Crystal  Space group  Method  Volume that the moments add [%]  Magnetic deformation [%]
Co₈In₅Rh₂Ti₅  I4/m  DFT (r2SCAN)  3.03  0.62
As₂CaCuFe  P3m1  DFT (r2SCAN)  6.80  1.31